harmonic transition-state theory on r2SCAN+rVV10//rev-vdW-DF2 predicts that the reaction Ru(cyclo[CCHCHCHCH])(Cp)* → Ru(Cp)* + cyclo[CCHCHCHCH]* on Ru/Si-terminated CsCl-type RuSi(110) (remark: the same calculation in rev-vdW-DF2 missed its lab check on barriers; the saddle has no imaginary mode on a rigid slab; the barrier may be too low, as DFT didn't follow the whole path) has a log10 of the forward rate constant in s⁻¹ (200 °C) of 1.3, a log10 of the forward rate constant in s⁻¹ (300 °C) of 3.4, a log10 of the forward rate constant in s⁻¹ (400 °C) of 4.8 and a log10 of the backward rate constant in s⁻¹ (300 °C, per site at unit coverages) of 6.0.

harmonic transition-state theory on RPBE//rev-vdW-DF2 gives the CH2C(CH2)CO* fragmentation step giving CH2CCH2* + CO* on an Ru(0001) slab a log10 of the forward rate constant in s⁻¹ (200 °C) of 12.0, a log10 of the forward rate constant in s⁻¹ (300 °C) of 12.4, a log10 of the forward rate constant in s⁻¹ (400 °C) of 12.6 and a log10 of the backward rate constant in s⁻¹ (300 °C, per site at unit coverages) of 3.4.

harmonic transition-state theory on rev-vdW-DF2 predicts that the elementary step cyclo[CCH(O)CHCHCHCH]* + O* -> cyclo[CCH(O)CCHCHCH]* + OH* on the Mo(111) surface (remark: this method missed its lab check on barriers) has a log10 of the forward rate constant in s⁻¹ (200 °C, per site at unit coverages) of -2.1, a log10 of the forward rate constant in s⁻¹ (300 °C, per site at unit coverages) of 0.7, a log10 of the forward rate constant in s⁻¹ (400 °C, per site at unit coverages) of 2.6 and a log10 of the backward rate constant in s⁻¹ (300 °C, per site at unit coverages) of 4.3.

harmonic transition-state theory on r2SCAN+rVV10//rev-vdW-DF2 predicts that the reaction Al(acac)I2* → AlI2* + acac* on Al/Ir-terminated IrAl(110) (acac: acetylacetonate) (remark: the same calculation in rev-vdW-DF2 missed its lab check on barriers; the barrier may be far too high, as the path may not begin at the reactant's lowest pose; DFT didn't follow the whole path) has a log10 of the forward rate constant in s⁻¹ (200 °C) of 1.1, a log10 of the forward rate constant in s⁻¹ (300 °C) of 3.2, a log10 of the forward rate constant in s⁻¹ (400 °C) of 4.7, a log10 of the backward rate constant in s⁻¹ (300 °C, per site at unit coverages) of 9.7 and a log10 of the reaction probability per collision from the gas (300 °C) of 0.0.